Computed values

## diamond-cubic Ge, complex of substitutional Bi and substitutional C (Bi_Ge–C_Ge), at the measured lattice, charge -1, C3v symmetry
RPBE results
remark: the structure may be metastable in r2SCAN; may depend on the cell's size and k-points
mean distance from C to 3 Ge neighbours (for the defect's C): 2.033 Å